Simulation summary

At the r²SCAN level, Ni3PtGa3Al (R3) shows an electronic density of states at the Fermi level N(E_F) of 0.28 per eV per atom.

At the r²SCAN level, ThMgIr4 (F-43m) shows an electronic density of states at the Fermi level N(E_F) of 0.60 per eV per atom.

At the r²SCAN level, Sr2Ga5Sn (Cmcm) shows an electronic density of states at the Fermi level N(E_F) of 0.30 per eV per atom.

At the r²SCAN level, IrPdCuSn (F-43m) shows an electronic density of states at the Fermi level N(E_F) of 0.46 per eV per atom.

At the r²SCAN level, YAgIn (P-62m) shows an electronic density of states at the Fermi level N(E_F) of 0.39 per eV per atom.

According to r²SCAN, Sc9S2 (Cmc2_1) has an electronic density of states at the Fermi level N(E_F) of 0.63 per eV per atom.

At the r²SCAN level, NiRu2Al3 (Cmmm) shows an electronic density of states at the Fermi level N(E_F) of 0.22 per eV per atom.

According to r²SCAN, MnNi5 (Amm2) has an electronic density of states at the Fermi level N(E_F) of 0.89 per eV per atom.

According to r²SCAN, TiNbMo (I4mm) has an electronic density of states at the Fermi level N(E_F) of 1.35 per eV per atom.

According to r²SCAN, CrAs3 (Im-3) has an electronic density of states at the Fermi level N(E_F) of 0.12 per eV per atom.

According to r²SCAN, Ca3InO (P63/mmc) has an electronic density of states at the Fermi level N(E_F) of 0.35 per eV per atom.

At the r²SCAN level, BaCu2Zn (R-3m) shows an electronic density of states at the Fermi level N(E_F) of 0.60 per eV per atom.

According to r²SCAN, TiNiRhGa (I-4m2) has an electronic density of states at the Fermi level N(E_F) of 0.21 per eV per atom.

According to r²SCAN, Ca2GaGe3 (Cm) has an electronic density of states at the Fermi level N(E_F) of 0.34 per eV per atom.

According to r²SCAN, Zn17In2 (R-3m) has an electronic density of states at the Fermi level N(E_F) of 0.30 per eV per atom.

According to r²SCAN, MgPdZn2Ga (Cmcm) has an electronic density of states at the Fermi level N(E_F) of 0.23 per eV per atom.

At the r²SCAN level, CaNi2Ga2 (P4/nmm) shows an electronic density of states at the Fermi level N(E_F) of 0.60 per eV per atom.

According to r²SCAN, Y3Ag3Ga8 (Immm) has an electronic density of states at the Fermi level N(E_F) of 0.21 per eV per atom.

According to r²SCAN, Sc6P5S (C2/m) has an electronic density of states at the Fermi level N(E_F) of 0.17 per eV per atom.

According to r2SCAN+U, Li4AgCu3F12 (Im-3) has an electronic density of states at the Fermi level N(E_F) of 0.48 per eV per atom.

At the r²SCAN level, Zr3NbBi (C2/m) shows an electronic density of states at the Fermi level N(E_F) of 0.75 per eV per atom.

According to r²SCAN, CeCoGe (P4/nmm) has an electronic density of states at the Fermi level N(E_F) of 1.23 per eV per atom.

At the r²SCAN level, TiAuZn (P6_3/mmc) shows an electronic density of states at the Fermi level N(E_F) of 0.52 per eV per atom.

According to r²SCAN, Hf4GaAsN2 (P-6m2) has an electronic density of states at the Fermi level N(E_F) of 0.33 per eV per atom.